crystal, space group, method, result, expt.
PbHf2GeTe2, P63/mmc, r2SCAN+rVV10, total magnetic moment per atom 0.00 μB/atom, -
wurtzite BeS, P63mc, r2SCAN+rVV10, bulk modulus 99 GPa, BeS (F-43m): bulk modulus 105 GPa
rhombohedral Sr5PtSe4, "R-3m, no. 166", r2SCAN+rVV10, ΔEf -2.03 eV atom⁻¹, -
trigonal AgMgBeAlTe4, "P3m1, no. 156", hybrid DFT (HSE06), Nv*K* for holes (HSE06) 1.6; mh* in the lightest direction (HSE06) 0.37 m0; HSE06 hole effective mass along the heaviest direction 27.28 m0; minimum vertical separation between the two highest valence bands near the VBM (HSE06) 0.43 eV; assured HSE06 complexity factor for holes 1.6; assured valence-band density of states effective mass at the HSE06 level 0.75 m0, -
orthorhombic MnTiO4, "P2_12_12, no. 18", r2SCAN+U, total magnetic moment per atom 0.00 μB/atom, -
In3GaN4, Pmn21, DFT (r2SCAN), shear modulus G 67 GPa; elastic modulus (E) 176 GPa, -
monoclinic Na3NbO4 (sodium orthoniobate), "C2/m, no. 12", DFT (r2SCAN), shear modulus G 50 GPa; elastic modulus (E) 122 GPa, -
orthorhombic NaCa4SiS4, "Pban, no. 50", hybrid DFT (HSE06), calculated bandgap 1.25 eV, -